rev-vdW-DF2 predicts that the band of the wag of OH2 bonded to Mg (mixed with the rock of OH2 bonded to Mg; skeletal bend at Si bonded to four O; one mode per cell) at the reacting site before the step Mg-O-H* + HfCl4 → Mg-O-HfCl3* + HCl (earlier: MgCp2 binds at O-H and loses Cp as CpH, then H2O replaces the grafted group's Cp with OH, releasing CpH) on hydroxylated (101) face of α-cristobalite SiO2 with 4.9 OH nm⁻² present as single silanols (slab model with a cell area of 1.6 nm²) (remark: not checked against measurements; other bonds also changed, which the equation doesn't show) has a surface-normal component of the infrared intensity per cell of 22 km/mol.